Simulation summary

* amorphous ZrO2 film between (111)-oriented platinum electrodes, Zr atom (bonded to 6 O at 2.04 to 2.45 Å and 1 Pt at 2.81 Å; 2.8 Å into the amorphous ZrO2 from the electrode's outer plane) in a stack: PBEsol ΔSCF on r2SCAN geometries (remark: atoms' shifts narrowly missed their lab check; one small model of the interface; the oxide's binding energies are probably too high) difference of the Zr 3d binding energy from that of gaseous ZrF4 (the solid's counted from the Fermi level, and the gas's from the vacuum level) -9.65 eV
* TiN(001)/a-ZrO2/TiN(001) stack, Zr atom (bonded to 6 O at 2.03 to 2.42 Å and 1 N at 2.32 Å; 2.5 Å into the amorphous ZrO2 from the electrode's outer plane) in a stack: r2SCAN ΔSCF (remark: atoms' shifts narrowly missed their lab check; one small model of the interface; the stack has a lower, rebuilt form; a final state screened by an electron from the metal, up to 1 eV under the poorly screened one; the oxide's binding energies are probably too high) difference of the Zr 3d binding energy from that of gaseous ZrF4 (the solid's counted from the Fermi level, and the gas's from the vacuum level) -9.07 eV
* a-ZrO2/a-SiO2 stack, mean line of the regular Zr atoms inside the amorphous ZrO2 in a stack: HSE06 ΔSCF (remark: one small model of the interface) difference of the Zr 3d binding energy from that of gaseous ZrF4 (the solid's counted from the valence band maximum of amorphous ZrO2, and the gas's from the vacuum level) -11.93 eV